Calculated properties

compound; space group; theory; result
Ni5Pd3Cu4Sn4 intermetallic; Pmmm; DFT-r2SCAN; "density 10.01 g/cm3; average nearest-neighbor distance ⟨dNN⟩ 2.662 Å; unit-cell parameter a 3.776 Å; cell parameter along the b axis 7.639 Å; length of lattice vector c 7.719 Å; average distance between Pd and its 12 nearest neighbours 2.710 Å"
hafnium niobium boride (Hf3Nb3B4); Amm2; DFT-r2SCAN; "density 10.50 g/cm3; average nearest-neighbor distance ⟨dNN⟩ 2.253 Å; unit-cell parameter a 3.360 Å; cell parameter along the b axis 8.997 Å; length of lattice vector c 8.972 Å; average distance between Nb and its 6 nearest neighbours 2.625 Å"
RbCuH2; Fd-3m; DFT-HSE06; "density 4.162 g/cm3; average nearest-neighbor distance ⟨dNN⟩ 2.086 Å; unit-cell parameter a 7.841 Å; average distance between Rb and its 4 nearest neighbours 3.251 Å"
Ba4Sr2N3H3; C2/m; DFT-HSE06; "density 4.876 g/cm3; average nearest-neighbor distance ⟨dNN⟩ 2.678 Å; unit-cell parameter a 6.644 Å; cell parameter along the b axis 11.61 Å; length of lattice vector c 6.797 Å; conventional-cell β 90.83 deg"
K4In4As3P; P1; DFT-HSE06; "density 3.913 g/cm3; average nearest-neighbor distance ⟨dNN⟩ 2.889 Å; unit-cell parameter a 5.952 Å; cell parameter along the b axis 8.524 Å; length of lattice vector c 8.965 Å; average distance between P and its 3 nearest neighbours 2.658 Å"
CaIrIn4; Pmma; DFT-r2SCAN; "density 8.231 g/cm3; average nearest-neighbor distance ⟨dNN⟩ 2.802 Å; unit-cell parameter a 8.717 Å; cell parameter along the b axis 4.273 Å; length of lattice vector c 7.491 Å; average distance between Ca and its 13 nearest neighbours 3.453 Å"
Ba2Sr2O3; Cmm2; DFT-r2SCAN; "density 4.058 g/cm3; unit-cell parameter a 8.254 Å; cell parameter along the b axis 8.408 Å; length of lattice vector c 5.872 Å; average distance between Sr and its 3 nearest neighbours 2.438 Å"
Li3Ce2C4O12F; P63/mmc; DFT-PBEsol; "density 3.894 g/cm3; average nearest-neighbor distance ⟨dNN⟩ 1.534 Å; unit-cell parameter a 4.984 Å; length of lattice vector c 22.20 Å; average distance between Li and its 6 nearest neighbours 2.378 Å"
Ti4AgAu3Zn8 intermetallic; I4/mmm; DFT-PBEsol; "density 9.616 g/cm3; average nearest-neighbor distance ⟨dNN⟩ 2.763 Å; unit-cell parameter a 7.848 Å; length of lattice vector c 7.926 Å; average distance between Au and its 12 nearest neighbours 2.784 Å; average distance between Ag and its 12 nearest neighbours 2.783 Å"
Mo6NiRh; Pm-3; DFT-r2SCAN; "density 10.30 g/cm3; average nearest-neighbor distance ⟨dNN⟩ 2.515 Å; unit-cell parameter a 4.916 Å; average distance between Rh and its 12 nearest neighbours 2.753 Å; average distance between Ni and its 12 nearest neighbours 2.744 Å"
ordered PtIn1.5Ga0.5; Pn-3m; DFT-r2SCAN; "density 10.64 g/cm3; average nearest-neighbor distance ⟨dNN⟩ 2.731 Å; unit-cell parameter a 6.308 Å; average distance between In and its 4 nearest neighbours 2.731 Å; average distance between Ga and its 4 nearest neighbours 2.731 Å"
Zn4Sn4AsP5Sb2; P1; DFT-r2SCAN; "density 5.037 g/cm3; average nearest-neighbor distance ⟨dNN⟩ 2.453 Å; unit-cell parameter a 7.147 Å; cell parameter along the b axis 7.151 Å; length of lattice vector c 8.270 Å; average distance between As and its 4 nearest neighbours 2.558 Å"
calcium manganese rhenium oxide (Ca2MnRe3O16); Cm; r²SCAN+D3(BJ); "density 4.635 g/cm3; average nearest-neighbor distance ⟨dNN⟩ 1.745 Å; unit-cell parameter a 14.76 Å; cell parameter along the b axis 6.253 Å; length of lattice vector c 10.08 Å; conventional-cell β 133.0 deg"
cesium rubidium gadolinium selenide (CsRb3Gd4Se8); R-3m; DFT-PBEsol; "density 5.577 g/cm3; average nearest-neighbor distance ⟨dNN⟩ 3.022 Å; unit-cell parameter a 8.443 Å; length of lattice vector c 23.87 Å; average distance between Rb and its 6 nearest neighbours 3.436 Å; average distance between Cs and its 6 nearest neighbours 3.451 Å"
Ba2Ca2MnCoN4; Cm; DFT-r2SCAN; "density 4.477 g/cm3; average nearest-neighbor distance ⟨dNN⟩ 2.103 Å; unit-cell parameter a 12.35 Å; cell parameter along the b axis 4.993 Å; length of lattice vector c 8.240 Å; conventional-cell β 130.0 deg"
Cu2BiSbS2F4; Amm2; DFT-HSE06; "density 5.526 g/cm3; average nearest-neighbor distance ⟨dNN⟩ 2.209 Å; unit-cell parameter a 7.135 Å; cell parameter along the b axis 3.856 Å; length of lattice vector c 13.06 Å; average distance between Bi and its 8 nearest neighbours 2.557 Å"
Rb2MgZnAu2Te4; C222; DFT-HSE06; "density 5.576 g/cm3; average nearest-neighbor distance ⟨dNN⟩ 2.890 Å; unit-cell parameter a 6.707 Å; cell parameter along the b axis 14.94 Å; length of lattice vector c 6.926 Å; average distance between Mg and its 4 nearest neighbours 2.813 Å"
Ni4Cu; I4/mmm; DFT-PBEsol; "density 9.394 g/cm3; average nearest-neighbor distance ⟨dNN⟩ 2.440 Å; average distance between Ni and its 12 nearest neighbours 2.456 Å"
GaBN2; Amm2; r²SCAN+rVV10; "density 4.114 g/cm3; average nearest-neighbor distance ⟨dNN⟩ 1.557 Å; unit-cell parameter a 6.240 Å; cell parameter along the b axis 8.539 Å; length of lattice vector c 4.934 Å; average distance between B and its 3 nearest neighbours 1.488 Å"
LiAl5S4Se4; P-42m; DFT-HSE06; "density 3.052 g/cm3; average nearest-neighbor distance ⟨dNN⟩ 2.307 Å; unit-cell parameter a 5.298 Å; length of lattice vector c 11.36 Å; average distance between Al and its 4 nearest neighbours 2.348 Å"
La4PS3; I4/mmm; DFT-r2SCAN; "density 5.426 g/cm3; average nearest-neighbor distance ⟨dNN⟩ 2.954 Å; unit-cell parameter a 5.934 Å; length of lattice vector c 11.87 Å; average distance between S and its 6 nearest neighbours 2.971 Å"
Hf3Co6B3Si2Ge; Fmm2; DFT-r2SCAN; "density 9.968 g/cm3; average nearest-neighbor distance ⟨dNN⟩ 2.207 Å; unit-cell parameter a 5.079 Å; cell parameter along the b axis 15.24 Å; length of lattice vector c 9.040 Å; average distance between Si and its 5 nearest neighbours 2.208 Å"
thorium thallium gold sulfide (ThTlAuS3); Cmcm; DFT-PBEsol; "density 8.221 g/cm3; average nearest-neighbor distance ⟨dNN⟩ 2.647 Å; unit-cell parameter a 4.114 Å; cell parameter along the b axis 13.64 Å; length of lattice vector c 10.50 Å; average distance between S and its 3 nearest neighbours 2.672 Å"
Sr2Au2Sb; P4/mbm; DFT-r2SCAN; "density 8.281 g/cm3; average nearest-neighbor distance ⟨dNN⟩ 2.967 Å; unit-cell parameter a 7.867 Å; length of lattice vector c 4.477 Å; average distance between Sb and its 4 nearest neighbours 3.121 Å"
Co5PtAl8 intermetallic; P2/m; DFT-r2SCAN; "density 6.411 g/cm3; average nearest-neighbor distance ⟨dNN⟩ 2.403 Å; unit-cell parameter a 6.865 Å; cell parameter along the b axis 4.040 Å; length of lattice vector c 7.007 Å; conventional-cell β 109.9 deg"
TiTa4NbGe3; R3; DFT-PBEsol; "density 11.39 g/cm3; average nearest-neighbor distance ⟨dNN⟩ 2.613 Å; unit-cell parameter a 5.649 Å; average distance between Nb and its 6 nearest neighbours 2.701 Å; average distance between Ta and its 6 nearest neighbours 2.708 Å"
CrIr4Rh2Pd intermetallic; P-4m2; DFT-r2SCAN; "density 16.79 g/cm3; average nearest-neighbor distance ⟨dNN⟩ 2.678 Å; average distance between Rh and its 12 nearest neighbours 2.706 Å; average distance between Ir and its 12 nearest neighbours 2.706 Å"
Ca2LaYAg2Te6; C2/m; DFT-r2SCAN; "density 5.746 g/cm3; average nearest-neighbor distance ⟨dNN⟩ 2.930 Å; unit-cell parameter a 14.62 Å; cell parameter along the b axis 4.391 Å; length of lattice vector c 11.63 Å; conventional-cell β 93.55 deg"
BaRa2Al3Si3H3; R3; DFT-HSE06; "density 4.803 g/cm3; average nearest-neighbor distance ⟨dNN⟩ 2.150 Å; unit-cell parameter a 7.512 Å; length of lattice vector c 16.08 Å; average distance between Ra and its 3 nearest neighbours 2.641 Å; average distance between Ba and its 3 nearest neighbours 2.565 Å"
Zn4SiGeO8; I-4; DFT-HSE06; "density 4.901 g/cm3; average nearest-neighbor distance ⟨dNN⟩ 1.772 Å; unit-cell parameter a 7.101 Å; length of lattice vector c 6.588 Å; average distance between Si and its 4 nearest neighbours 1.642 Å; average distance between Ge and its 4 nearest neighbours 1.750 Å"
cadmium mercury zinc telluride (Cd2HgZn3Te6); P31m; DFT-PBEsol; "density 6.182 g/cm3; average nearest-neighbor distance ⟨dNN⟩ 2.680 Å; unit-cell parameter a 7.663 Å; length of lattice vector c 7.327 Å; average distance between Cd and its 4 nearest neighbours 2.780 Å; average distance between Hg and its 4 nearest neighbours 2.790 Å"
TlIn3ZrTe4; P-1; DFT-r2SCAN; "density 6.393 g/cm3; average nearest-neighbor distance ⟨dNN⟩ 3.021 Å; unit-cell parameter a 7.624 Å; cell parameter along the b axis 8.616 Å; length of lattice vector c 9.823 Å; average distance between Tl and its 4 nearest neighbours 3.373 Å"